DFT results

According to HSE, a C-for-Al substitution (C_{Al}) in AlN (remark: a charge may not be stable; the host's gap may be too narrow; this method missed its lab check) has a (+1/0) donor level above the valence band of 3.95 eV, a (+1/0) donor level below the conduction band of 1.65 eV, a (0/-1) acceptor level above the valence band of 4.03 eV and a (0/-1) acceptor level below the conduction band of 1.57 eV. At the G0W0@r2SCAN + r2SCAN relaxation energies level, interstitial Ta in CuAu-ordered GaAlAs2 (P-4m2) (an ordered alloy) (remark: a lower state may be missing; spin-orbit coupling matters here, and is left out; less sure for a partly filled d or f shell; a charge may not be stable; not converged with the cell's size; not checked against measurements) shows a (0/-1) acceptor level above the valence band of 1.92 eV. At the HISS level, a Cr-for-Hf substitution (Cr_{Hf}) in monoclinic HfO2 (N↑ − N↓ equivalent to 1 μB at q = +1 and 2 μB at q = 0) (remark: this method missed its lab check) shows a (+1/0) donor level above the valence band of 0.77 eV and a (+1/0) donor level below the conduction band of 5.81 eV. At the G0W0@r2SCAN + r2SCAN relaxation energies level, an As interstitial (As_{i}) in cubic Sc2O3 (remark: a lower state may be missing; an unsure finite-size correction; the host's gap may be too narrow; not converged with the cell's size; not checked against measurements) shows a (+5/+3) transition level above the valence band of 1.49 eV and a (+3/+1) transition level above the valence band of 3.06 eV.